DFT results

At the rev-vdW-DF2 level, CH3CH2CH2 adsorbed on Rh(100) shows a nearest surface Rh distance from adsorbate C of 2.09 Å, a nearest surface Rh distance from adsorbate H of 1.89 Å, a C–H bond length in the adsorbate of 1.16 Å and a maximum C-C bond length within the adsorbate of 1.53 Å.